Simulation summary

optB88-vdW//rev-vdW-DF2 gives the surface reaction MoOI3_ads → MoOI2_ads + I_ads on single-crystal Mo(110) (remark: the same calculation in rev-vdW-DF2 missed its lab check; the barrier may be too low, as DFT didn't follow the whole path) a barrier height from the adsorbed reactant to the transition state of 0.19 eV.

PBEsol + transition-state theory with r²SCAN vibrations gives the Cu surface vacancy at the fcc Cu (110) surface (unreconstructed) (remark: the same calculation in r2SCAN missed its lab check on pure metals' adatoms) a base-10 logarithm of the defect diffusion coefficient (cm²/s) parallel to [-110] at 300 °C of -8.0, a log₁₀ δD (surface mass transport, cm³/s, 100 °C, along [-110]) of -23.4, a log₁₀ δD (surface mass transport, cm³/s, 300 °C, along [-110]) of -18.7 and a log₁₀ δD (surface mass transport, cm³/s, 400 °C, along [-110]) of -17.4.

PBEsol ΔSCF on r²SCAN+rVV10 geometries gives a surface In atom (bonded to 4 O, and to Cl of the adsorbate; 1.2 Å below the adsorbate-free surface's top heavy atom) beside intact adsorbed ZrCl4 on bare amorphous InGaZnO4 substrate (coverage 0.86 × 10¹⁴ cm⁻²) (remark: its lab check passed, but had no case like this; one small patch, and a learned potential made the glass; its calibration, in a metal, may not carry over) a binding energy Eb of the indium 3d5/2 level with respect to the vacuum level of the surface without adsorbates (calibrated to one measured line) of 450.48 eV.

r²SCAN with semicore states predicts that an O atom (bonded to 2 In and 2 Zn at 2.04 to 2.13 Å) (the higher in coupling of 2 such) in amorphous In-Zn-O with In:Zn = 1:2 (pristine, quenched model 2) (remark: such values missed their lab check; a learned potential made the glass) has a ¹⁷O quadrupole coupling C_Q (eQV_zz/h) of 2.84 MHz.

PBE0-D3(BJ)//ωB97X-D3(BJ) gives the gas-phase dissociative electron attachment e⁻ + RuClBr2 → RuClBr + Br⁻ (remark: not checked against measurements) a 0 K thermochemical threshold energy of -1.25 eV.

r2SCAN gives the Σ77 (8-23)[11-2] symmetric tilt grain boundary in fcc Ir (remark: this method missed its lab check) a grain boundary energy of 1.744 J/m² and an excess volume per unit area of 0.34 Å.

RPBE//r²SCAN+rVV10 gives the etch step (*Ge)2(*SiH)SiH + H2O2(g) → (*Ge)(*SiH)SiH(OH) + *Ge(OH) (H2O2 breaking the Si-Ge back bond; Ge in place of two of the site's Si neighbours) on Si(100)(2×1)-H, one H atop each dimer atom (surface area of 1.18 nm² per cell) (remark: not checked against measurements) an initial-state adsorption energy E_ads (negative values indicate binding) of 0.15 eV, a reaction energy with the separated reactants as the zero of energy of -2.62 eV and a lowest reaction energy found among the sites, separated reactants to product of -2.79 eV.

ωB97M-V//r²SCAN+rVV10 predicts that HfBr4-adsorbed hydroxylated m-HfO2 (-111) surface, 2.3 bridging and 2.3 terminal OH groups/nm² (coverage 0.76 per nm², reacted: split into HfBr3 (on Hf and O) and Br (on Hf), 1 Br-Hf bond opened) (remark: not checked against measurements; other products may be lower) has a reactive adsorption energy relative to the gas-phase molecule (negative = exothermic) of -3.47 eV.

PBE0-D3(BJ)//ωB97X-D3(BJ) gives the electron-induced heterolytic cleavage GaH2I → GaHI⁺ + H⁻ in the gas phase (remark: not checked against measurements) a 0 K thermochemical threshold energy of 9.74 eV.

harmonic transition-state theory on rev-vdW-DF2 predicts that the reaction Me-amd* + CH3OH* → HMe-amd* + CH3O* on Rh(111) (HMe-amd: N,N'-dimethylacetamidine, Me-amd: N,N'-dimethylacetamidinate) (remark: this method missed its lab check on barriers) has a lg(kf/s⁻¹) at 200 °C, site-normalised, unit coverages of 10.5, a lg(kf/s⁻¹) at 300 °C, site-normalised, unit coverages of 10.4, a lg(kf/s⁻¹) at 400 °C, site-normalised, unit coverages of 10.4 and a log10(k_rev/s⁻¹) at 300 °C, per site at unit coverages of 11.7.

r2SCAN gives an In atom (bonded to 6 O; 2.46 Å from the defect) at interstitial H (charge -1; as a hydroxyl; nearest metals In at 2.3 Å, Zn at 2.4 Å, In at 2.5 Å, Zn at 2.5 Å and In at 2.7 Å) in amorphous In-Ga-Zn oxide (In:Ga:Zn = 4:1:1) (remark: not checked against measurements; a learned potential made the glass; it may ionize in a larger cell; metals trap two of the electrons, and in HSE06 such forms are almost never as stable as charge +1; without the cell's charged background, about 0.2 eV higher per unit of positive charge; with the core hole its sign may differ) an initial-state In 1s core-level shift (CLS) from the mean In binding energy in the defect-free film of 0.10 eV and a defect-induced initial-state shift in the In 1s binding energy of the same atom of -0.07 eV.

scalar-relativistic MP2 predicts that the Nb + Ir system (two neutral atoms in free space) (lowest-lying state found, measured from the free-atom dissociation limit) (remark: not checked against measurements) has a V(r = 0.9 Å) of 383.1 eV and a V(r = 1 Å) of 227.5 eV.

B3LYP-D4/C-PCM with 12 explicit outer waters predicts that [Te(OH)3(H2O)2]⁺ dissolved in water (square pyramidal, singlet) has an average tellurium–hydroxide bond distance of 1.963 Å, an average Te–OH₂ bond length of 2.564 Å, an average number of hydrogen bonds donated to outer-sphere water molecules of 6.5 and an average number of H-bonds accepted from outer-shell waters of 3.5.

r²SCAN molecular dynamics predicts that one impact of a neutral 50 eV Ar atom on restructured amorphous Si3N4 with fluorine and NH (incident along the normal, on a line that passes 1.77 Å from H 0.7 Å above the top and 1.30 Å from N at the top, slab at 0 K, depths below the host's highest atom, negative above it) (remark: one trajectory, not a mean; a learned potential made the glass) has a projectile depth after 0.8 fs of -3.12 Å, a projectile depth after 5 fs of -2.47 Å, a projectile depth after 9.2 fs of -1.82 Å, a projectile depth after 13.5 fs of -1.17 Å, a projectile depth after 18.2 fs of -0.53 Å and a projectile depth after 23.7 fs of 0.08 Å.

LAK on r²SCAN geometries gives a Zn atom (bonded to 5 O; 3.46 Å from the defect) at interstitial H (charge +1; as a hydroxyl; nearest metals Zn at 2.5 Å, Zn at 2.6 Å, Zn at 2.6 Å, Zn at 2.9 Å and Zn at 3.0 Å) in amorphous 1:1:2 indium-gallium-zinc oxide (remark: such values missed their lab check; a learned potential made the glass; includes a lasting rearrangement of the glass) a ⁶⁷Zn quadrupolar coupling constant C_Q of 18.3 MHz.

r²SCAN on r²SCAN+rVV10 geometries predicts that a surface Ru atom (bonded to 3 H and 9 Ru, and to Cl of the adsorbate; 0.1 Å above the adsorbate-free surface's top heavy atom; one of 3 alike) beside adsorbed atomic Cl on H/Ru(0001) (1 ML, fcc hollow) (coverage 0.99 × 10¹⁴ cm⁻²) has a Q_Bader of Ru (ground state) of 0.25 e and an atoms-in-molecules (AIM) charge on Ru with the core vacancy present and its charge counted of -0.07 e.